An O vacancy (charge +1; the missing O was bonded to 2 Ga and 1 Zn; nearest metals Ga at 1.7 Å, Ga at 2.9 Å, Zn at 3.0 Å, Ga at 3.0 Å and Ga at 3.7 Å) in non-crystalline Ga-Zn oxide of metal composition Ga:Zn = 1:1 was studied in HSE06 hybrid DFT (remark: not checked against measurements; a learned potential made the glass), where its excess energy over the mean of the next higher and next lower charge states (positive means never the ground state) equals 0.81 eV.
An O vacancy holding one H (charge 0; as H on metal; the missing O was bonded to 2 In and 1 Zn; nearest metals In at 1.9 Å, In at 2.3 Å, Zn at 2.4 Å, In at 3.2 Å and Zn at 3.3 Å) in low-density amorphous InGaZnO4 (5.53 g/cm³) was studied in HSE06 hybrid DFT (remark: not checked against measurements; a learned potential made the glass), where its excess energy over the mean of the next higher and next lower charge states (positive means never the ground state) equals 0.51 eV.
An O vacancy (charge +1; the missing O was bonded to 2 In and 1 Zn; nearest metals Zn at 1.8 Å, In at 2.2 Å, In at 2.3 Å, Zn at 3.2 Å and Zn at 3.3 Å) in non-crystalline In-Zn oxide of metal composition In:Zn = 1:3 was studied in HSE06 hybrid DFT (remark: not checked against measurements; a learned potential made the glass; it may ionize in a larger cell), where its excess energy over the mean of the next higher and next lower charge states (positive means never the ground state) equals 0.39 eV.
An O vacancy (charge +1; the missing O was bonded to 1 In and 2 Ga; nearest metals In at 1.6 Å, Ga at 2.6 Å, Ga at 3.1 Å, Zn at 3.3 Å and Ga at 3.4 Å) in amorphous In-Ga-Zn oxide (In:Ga:Zn = 1:4:1) was studied in HSE06 hybrid DFT (remark: not checked against measurements; a learned potential made the glass), where its excess energy over the mean of the next higher and next lower charge states (positive means never the ground state) equals 0.75 eV.
An O vacancy holding two H (charge +1; as two H on metals; the missing O was bonded to 3 In and 1 Zn; nearest metals In at 2.2 Å, In at 2.2 Å, In at 2.5 Å, Zn at 2.6 Å and In at 3.3 Å) in non-crystalline In-Zn oxide of metal composition In:Zn = 2:1 was studied in HSE06 hybrid DFT (remark: not checked against measurements; a learned potential made the glass; the structure isn't a minimum in HSE06), where its excess energy over the mean of the next higher and next lower charge states (positive means never the ground state) equals 2.31 eV.
An O vacancy (charge +1; the missing O was bonded to 2 Ga and 1 Zn; nearest metals Ga at 1.9 Å, Ga at 1.9 Å, Zn at 2.6 Å, Ga at 3.1 Å and Ga at 3.3 Å) in non-crystalline Ga-Zn oxide of metal composition Ga:Zn = 5:1 was studied in HSE06 hybrid DFT (remark: not checked against measurements; a learned potential made the glass), where its excess energy over the mean of the next higher and next lower charge states (positive means never the ground state) equals 0.98 eV.
An O vacancy (charge +1; the missing O was bonded to 2 In and 2 Zn; nearest metals Zn at 2.0 Å, Zn at 2.0 Å, In at 2.5 Å, In at 2.7 Å and Zn at 2.8 Å) in amorphous In-Ga-Zn oxide (In:Ga:Zn = 5:1:3) was studied in HSE06 hybrid DFT (remark: not checked against measurements; a learned potential made the glass; it may ionize in a larger cell), where its excess energy over the mean of the next higher and next lower charge states (positive means never the ground state) equals 0.94 eV.
An O vacancy holding one H (charge 0; as H on metal; the missing O was bonded to 1 In and 2 Zn; nearest metals Zn at 1.8 Å, Zn at 2.2 Å, Zn at 2.8 Å, In at 3.0 Å and Zn at 3.3 Å) in amorphous In-Ga-Zn-O (In:Ga:Zn = 1:1:2) was studied in HSE06 hybrid DFT (remark: not checked against measurements; a learned potential made the glass; it may ionize in a larger cell), where its excess energy over the mean of the next higher and next lower charge states (positive means never the ground state) equals 0.29 eV.
An O vacancy (charge +1; the missing O was bonded to 1 In and 2 Ga; nearest metals Ga at 1.8 Å, Ga at 1.9 Å, In at 2.0 Å, Ga at 3.0 Å and Ga at 3.3 Å) in non-crystalline In-Ga oxide of metal composition In:Ga = 1:2 was studied in HSE06 hybrid DFT (remark: not checked against measurements; a learned potential made the glass), where its excess energy over the mean of the next higher and next lower charge states (positive means never the ground state) equals 0.63 eV.
Within HSE06 hybrid DFT, an O vacancy (charge +1; the missing O was bonded to 3 In; nearest metals In at 2.1 Å, In at 2.2 Å, In at 2.6 Å, In at 3.3 Å and Zn at 3.5 Å) in amorphous In-Ga-Zn oxide (In:Ga:Zn = 2:1:2) (remark: not checked against measurements; a learned potential made the glass) is found to have an excess energy over the mean of the next higher and next lower charge states (positive means never the ground state) of 0.13 eV.
An O vacancy (charge +1; the missing O was bonded to 2 Ga and 1 Zn; nearest metals Ga at 1.1 Å, Ga at 2.1 Å, Zn at 2.4 Å, Zn at 3.1 Å and Zn at 3.6 Å) in amorphous In-Ga-Zn-O (In:Ga:Zn = 1:3:6) was studied in HSE06 hybrid DFT (remark: not checked against measurements; a learned potential made the glass), where its excess energy over the mean of the next higher and next lower charge states (positive means never the ground state) equals 1.39 eV.
An O vacancy (charge +1; the missing O was bonded to 4 Zn; nearest metals Zn at 1.5 Å, Zn at 2.0 Å, Zn at 2.0 Å, Zn at 2.9 Å and Zn at 3.5 Å) in amorphous Ga-Zn oxide (Ga:Zn = 1:5) was studied in HSE06 hybrid DFT (remark: not checked against measurements; a learned potential made the glass), where its excess energy over the mean of the next higher and next lower charge states (positive means never the ground state) equals 0.23 eV.
An O vacancy (charge +1; the missing O was bonded to 1 In and 3 Zn; nearest metals Zn at 2.0 Å, In at 2.0 Å, Zn at 2.3 Å, Zn at 2.4 Å and Zn at 3.6 Å) in non-crystalline In-Zn oxide of metal composition In:Zn = 1:5 was studied in HSE06 hybrid DFT (remark: not checked against measurements; a learned potential made the glass), where its excess energy over the mean of the next higher and next lower charge states (positive means never the ground state) equals 1.30 eV.
An O vacancy holding one H (charge 0; as H on metal; the missing O was bonded to 3 Ga; nearest metals Ga at 1.2 Å, Ga at 1.8 Å, Ga at 2.5 Å, Ga at 3.1 Å and Ga at 3.2 Å) in non-crystalline Ga2O3 was studied in HSE06 hybrid DFT (remark: not checked against measurements; a learned potential made the glass), where its excess energy over the mean of the next higher and next lower charge states (positive means never the ground state) equals 0.51 eV.
Within HSE06 hybrid DFT, an O vacancy (charge +1; the missing O was bonded to 2 Ga and 1 Zn; nearest metals Ga at 1.6 Å, Ga at 1.9 Å, Zn at 2.1 Å, Zn at 3.8 Å and Ga at 3.8 Å) in amorphous In-Ga-Zn oxide (In:Ga:Zn = 1:3:2) (remark: not checked against measurements; a learned potential made the glass) is found to have an excess energy over the mean of the next higher and next lower charge states (positive means never the ground state) of 1.21 eV.
An O vacancy holding one H (charge 0; as H on metal; the missing O was bonded to 1 In and 2 Ga; nearest metals Ga at 1.9 Å, In at 2.6 Å, Ga at 2.7 Å, In at 3.0 Å and In at 3.6 Å) in amorphous In-Ga-Zn-O (In:Ga:Zn = 1:2:1) was studied in HSE06 hybrid DFT (remark: not checked against measurements; a learned potential made the glass), where its excess energy over the mean of the next higher and next lower charge states (positive means never the ground state) equals 0.70 eV.